Computed values

Q: What does HLE17 give for K2PbSnCl6 in R3?
A: The mean electron effective mass is 0.93 m_e.

Task: estimate the EV93 result for Ca2AlGaSb2O10 in C2, no. 5.
Answer: mean electron effective mass 0.42 m_e

Task: estimate the DFT (PBEsol) result for Cs3RbPd2Se4 in C2, no. 5 (remark: doubtful).
Answer: mean electron effective mass 0.84 m_e

Q: What does TASK give for Na2Li2ZrO4 in C2/m, no. 12 (remark: doubtful)?
A: The mean electron effective mass is 1.43 m_e.

Task: estimate the r2SCAN meta-GGA result for YNbO4 in P2/c, no. 13.
Answer: mean electron effective mass 1.99 m_e

Task: estimate the DFT-LDA result for Y2TeH4 in R-3m, no. 166 (remark: doubtful).
Answer: mean electron effective mass 0.56 m_e

Task: estimate the r²SCAN+D3(BJ) result for SnSiSSe3 in P3m1.
Answer: mean electron effective mass 0.36 m_e

Q: What does HLE16 give for PtS6F2 in C2/m?
A: The mean electron effective mass is 1.27 m_e.

Task: estimate the M11-L result for Al3PAsSb in P3m1 (remark: doubtful).
Answer: mean electron effective mass 0.46 m_e

Q: What does r2SCAN meta-GGA give for In4Ga3P7 in R3m, no. 160?
A: The mean electron effective mass is 0.10 m_e.

Q: What does PBEsol+U give for CdPb3Se3Te in R3m, no. 160?
A: The mean electron effective mass is 0.23 m_e.

Task: estimate the DFT (PBEsol) result for Na2LiAg3C6 in R32, no. 155.
Answer: mean electron effective mass 0.40 m_e

Q: What does HLE17 give for Ba2ZnAsSb in P21/m?
A: The mean electron effective mass is 0.30 m_e.

Task: estimate the TASK result for InTaF6 in R-3m, no. 166 (remark: doubtful).
Answer: mean electron effective mass 5.35 m_e

Q: What does DFT-LDA give for In2SrF4 in I4/mmm, no. 139?
A: The mean electron effective mass is 0.39 m_e.

Q: What does HSE06 hybrid DFT give for CdScAsSe in R3m, no. 160?
A: The mean electron effective mass is 0.21 m_e.

Task: estimate the HSEsol result for MgSn2ZnSe4 in P-42m, no. 111.
Answer: mean electron effective mass 0.28 m_e

Task: estimate the DFT (PBEsol) result for Au2Al2SSe3 in C2, no. 5.
Answer: mean electron effective mass 0.28 m_e

Task: estimate the LDA (VWN) result for LiZrRuBi in F-43m, no. 216.
Answer: mean electron effective mass 0.26 m_e

Task: estimate the r²SCAN+D3(BJ) result for FrKBrCl in P2/m.
Answer: mean electron effective mass 0.38 m_e

Task: estimate the r2SCAN meta-GGA result for GeHfO3 in P21/m, no. 11 (remark: doubtful).
Answer: mean electron effective mass 0.82 m_e

Q: What does DFT (PBEsol) give for TlMgAlCl6 in P312, no. 149?
A: The mean electron effective mass is 1.04 m_e.

Task: estimate the TM result for Cs2Ba2AsSb in P4mm.
Answer: mean electron effective mass 0.29 m_e

Q: What does r2SCAN meta-GGA give for ordered PbS0.25Se0.75 in R3m, no. 160?
A: The mean electron effective mass is 0.39 m_e.

Q: What does MS-PBEl give for ScNbS4 in C2/m, no. 12?
A: The mean electron effective mass is 0.44 m_e.

Task: estimate the MS-B86bl result for SrCa2Cd3Se6 in C2, no. 5.
Answer: mean electron effective mass 0.17 m_e

Q: What does HSE03 give for KRb3Cl4F4 in Amm2, no. 38?
A: The mean electron effective mass is 1.59 m_e.

Q: What does HSE03 give for ScInS2 in R-3m, no. 166?
A: The mean electron effective mass is 0.69 m_e.

Q: What does DFT (PBEsol) give for Rb3K3Te2F2 in Fmmm, no. 69?
A: The mean electron effective mass is 0.26 m_e.

Task: estimate the r2SCAN meta-GGA result for RaAs2O6 in P-31m, no. 162.
Answer: mean electron effective mass 0.41 m_e

Task: estimate the HISS result for CsHgBiF6 in P312 (remark: doubtful).
Answer: mean electron effective mass 5.11 m_e

Q: What does optB88-vdW give for ordered Ga0.8Al0.2N in R3m, no. 160?
A: The mean electron effective mass is 0.19 m_e.